Fe3N (C2221) was studied in r²SCAN, where its magnetic moment equals 0.00 μB per atom. When Fe3N (ε, P6322) is measured, the saturation moment per atom is 1.49 μB (298 K).

Within DD-RSH-CAM with spin-orbit coupling, 3C-GaP is found to have a calculated band gap of 2.29 eV. In the lab, GaP (F-43m) shows a band gap of 2.26 eV (zinc blende, indirect).